Simulation summary

According to r2SCAN, monoclinic Pd₃Cu₇ intermetallic in C2/m, no. 12 has an elastic modulus c44 of 84.9 GPa, an elastic modulus c55 of 36.8 GPa, an elastic modulus c66 of 73.9 GPa, an elastic modulus c15 of 19.1 GPa, an elastic modulus c25 of 9.4 GPa and an elastic modulus c35 of -27.2 GPa.